Calculated properties

[LAK on r²SCAN geometries] amorphous In-Ga-Zn oxide (In:Ga:Zn = 1:4:1), O atom (bonded to 2 Ga and 1 Zn; 3.01 Å from the defect) at interstitial H (charge -1; as a hydroxyl; nearest metals Ga at 2.4 Å, Zn at 2.5 Å, Ga at 2.8 Å, In at 2.8 Å and Zn at 3.0 Å) (remark: such values missed their lab check; a learned potential made the glass; metals trap two of the electrons, and in HSE06 such forms are almost never as stable as charge +1): ¹⁷O quadrupolar coupling constant C_Q = 4.41 MHz
[rev-vdW-DF2//r²SCAN+rVV10] CH4 adsorbed on bare C(100)-(2×1), symmetric-dimer reconstruction, coverage 0.99 per nm², intact (remark: the same calculation in r2SCAN+rVV10 missed its lab check): binding energy to the surface (negative if bound) = -0.14 eV
[r2SCAN meta-GGA] hafnium zirconate (space group Pc, #7), defect pair of Sr on the Hf site and Si on the Hf site, polar orthorhombic phase, Hf and Zr in alternate (001) planes, charge -2, C1 symmetry, local vibrational mode: the 3rd highest of 3, mainly a stretch of O-Si (remark: its lab check passed, but had no case like this; may lie within the host's longitudinal optical band): change in harmonic wavenumber when the defect's silicon-28 atom is replaced by silicon-30 = -6.8 cm^-1, change in harmonic vibrational frequency on ¹⁸O labelling of one ¹⁶O lying 1.67 Å from the Si of the defect = -25.6 cm^-1
[ωB97M-V/SMD//B3LYP-D4] Si cluster model Si(OH)3-SiH2SiH3 undergoing Si-Si oxidation by aqueous peroxyacetic acid, 3 further explicit waters, etchant at 1 mol/L, multistep oxidation (remark: this method missed its lab check): ΔE_elec of the reactant complex vs. separated reactants = -50.1 kJ mol⁻¹, electronic energy change from the isolated reactants to the first TS (silicon–oxygen bond formation and hydrogen transfer) = 3.4 kJ mol⁻¹, relative electronic energy of the adduct intermediate (separated reactants set to zero) = -11.9 kJ mol⁻¹, electronic energy of the second transition state relative to the separated reactants (Si-O forms, Si-Si breaks and O-O breaks) = 4.8 kJ/mol, ΔEel(separated reactants → product complex) = -599.9 kJ mol⁻¹
[DFT-LDA] wurtzite ZnO with Be on 8.33% of the cation sites, (0001) film at -1% biaxial strain, one quasi-random Zn44Be4O48 cell, uniform polarization reversal through the layered hexagonal structure (remark: not checked against measurements): barrier height for polarization switching = 307.4 meV per formula unit, energy offset of the reversed-polarization state from the starting state, without dopant migration = 0.1 meV per formula unit, Ps = ΔP/2 along the c axis = 95.1 μC/cm2
[PBEsol on HSE06 geometries] rutile tin(IV) oxide, Cr on the Sn site, charge +1, spin 1/2, about D2h symmetry, nucleus: Sn with 6 O at 2.06 to 2.09 Å, 5.87 Å from the atom with the most spin, mean of 4 alike (remark: the ground state is unsure; the isotropic part lacks core polarization): isotropic ¹¹⁹Sn hyperfine coupling constant A_iso = -31.7 MHz, A_dip(¹¹⁹Sn) (A∥ = A_iso + 2A_dip) = -0.60 MHz
[DD-PBE0] oxygen vacancy (V_O) in amorphous tin zinc oxide with Sn:Zn = 1:2, mean over sites, Fermi level at the conduction band minimum, against ½O2 (remark: a learned potential made the glass; not checked against measurements; some of its traps are shallow in r2SCAN, and may ionise in a larger cell): formation energy at charge 0 = 3.23 eV
[rev-vdW-DF2] pristine Mo(110) slab, band of the C-C stretch of CH3 bonded to C (mixed with the bend of CH bonded to two C and O; rock of CH3 bonded to C; the higher in wavenumber of 2 such; one mode per cell) at the reacting site after the step AlMe2(OiPr) → AlMe(OiPr)* + Me*, 1.1 nm² cell (remark: the product may have lower forms): average length of the stretching bonds = 1.515 Å